At the DD-RSH-CAM level, a magnesium substitutional on molybdenum in rhombohedral MoS2 shows a distance from the Mg atom to its nearest neighbour, S (charge 0) of 2.50 Å, a displacement of the Mg atom from the lattice site (charge 0) of 0.01 Å, a distance from the Mg atom to its nearest neighbour, S (charge -1) of 2.49 Å, a displacement of the Mg atom from the lattice site (charge -1) of 0.02 Å, a distance from the Mg atom to its nearest neighbour, S (charge -2) of 2.48 Å and a displacement of the Mg atom from the lattice site (charge -2) of 0.01 Å.
According to HSE06, a magnesium substitutional on tungsten in 2H-WS2 (No. 194) has a distance from the Mg atom to its nearest neighbour, S (charge 0) of 2.47 Å, a displacement of the Mg atom from the lattice site (charge 0) of 0.02 Å, a distance from the Mg atom to its nearest neighbour, S (charge -1) of 2.47 Å and a displacement of the Mg atom from the lattice site (charge -1) of 0.03 Å.